First-principles data

HSE06+D3 run on GeSbSe (space group C2/m) finished: length of lattice vector a = 11.69 Å, b = 4.135 Å, unit cell dimension c = 7.079 Å, ρ = 5.312 g cm⁻³, nearest-neighbor distance averaged over all atoms = 2.480 Å, angle β between the conventional lattice vectors a and c = 91.71 degrees
r2SCAN+D3(BJ) run on K2CdSnS4 (100) surface (space group C2), 14.2-Å-thick slab finished: VBM depth below vacuum = 6.04 eV